| crystal | space group | functional | net magnetic moment [μB per atom] |
|---|---|---|---|
| Cs3TaO3(O2) | Pnma | r²SCAN+rVV10 | 0.00 |
| beta-RhBi2 | - | r²SCAN+rVV10 | 0.00 |
| KNaSi4O9 | R3 | r2SCAN | 0.00 |
| MgGeTe2 | R-3m | r²SCAN+rVV10 | 0.00 |